Calculated properties

Formula  Case  Theory  Remark  Result
surface reaction NH3_ads → NH2_ads + H_ads on Mo(110) with 7.1 × 10¹⁴ cm⁻² of preadsorbed CO  1.12 nm² of surface per periodic cell  harmonic transition-state theory on r2SCAN+rVV10//rev-vdW-DF2  the same calculation in rev-vdW-DF2 missed its lab check on clean surfaces' barriers; the layer rearranges into a higher form than its reference, and a lower one may exist; any barrier to entering the layer is left out  log10(s_r) at 300 °C, with s_r the reactive sticking coefficient without blocking by the layer 0.0
m-HfO2  silicon-yttrium pair (Si_Hf–Y_Hf), charge state -1, C1 symmetry  HSE06 at r2SCAN's lattice  the structure may be metastable in r2SCAN  average distance between the defect Si atom and 3 neighboring O atoms 1.641 Å
clean stepped Si(001)-2×1 with rebonded SB steps  reaction SiHCl(g) → SiHCl* (addition to dangling bonds; the Si atom bridges the two sites) at two neighbouring rebonded atoms at a step's foot (bare Si and bare Si), cell cross-section 4.73 nm² parallel to the surface  rev-vdW-DF2//r2SCAN+rVV10  not checked against measurements; a structure isn't fully relaxed; its electronic state is in doubt; the steps were kept buckled, though a level form with spins is lower in some methods  energy change on going from the separated reactants to the product -3.17 eV
aqueous cleavage of the Si-Si bond of SiH(OH)-SiH2 in the ring SiH(OH)(SiH2)4 (a cluster model of amorphous silicon) by HF  with 3 extra explicit water molecules and 1 M etchant, via an associative route  LC-ωPBE-D3(BJ)/SMD//B3LYP-D4  this method missed its lab check  Gibbs energy change ΔG for forming the prereaction complex from the separated reactants at 25 °C 16.5 kJ mol⁻¹; Gibbs activation energy ΔG‡ of TS1 measured from the separate reactants (2 H transfers with formation of the Si-F bond, 25 °C) 56.7 kJ mol⁻¹; relative Gibbs energy of intermediate 1 (adduct, 25 °C, separated reactants = 0) 53.1 kJ mol⁻¹; Gibbs energy change from the separated reactants to transition state 2 (Si–Si bond scission) at 25 °C 87.3 kJ mol⁻¹; relative Gibbs energy ΔG of INT2 (bond cleaved, incoming group bound to the central atom, 25 °C, separated reactants as zero) 69.4 kJ mol⁻¹; Gibbs free energy of the product complex relative to the separated reactants at 25 °C -85.8 kJ mol⁻¹